## LiHg<sub>2</sub>InSe<sub>2</sub>S<sub>2</sub> (#5), periodic 1/1 multilayer
r2SCAN meta-GGA results
average nearest-neighbor distance around Se (CN = 4): 2.613 Å
average nearest-neighbor distance around S (CN = 4): 2.524 Å

## Cu4TiGeSe3S3 (Cm), 2 + 2 superlattice
r2SCAN meta-GGA results
average nearest-neighbor distance around Se (CN = 4): 2.400 Å
average nearest-neighbor distance around S (CN = 4): 2.304 Å

## RuPSe (#14)
HSE06 hybrid DFT results
average nearest-neighbor distance around Se (CN = 4): 2.401 Å

## SrY<sub>2</sub>Se<sub>2</sub>S<sub>2</sub> (#10), periodic 1/1 multilayer
HSE06 hybrid DFT results
average nearest-neighbor distance around Se (CN = 4): 2.941 Å
average nearest-neighbor distance around S (CN = 4): 2.790 Å

## Cu<sub>4</sub>Ge<sub>2</sub>Se<sub>3</sub>S<sub>3</sub> (#25), periodic 1/1 multilayer
r2SCAN meta-GGA results
average nearest-neighbor distance around Se (CN = 4): 2.412 Å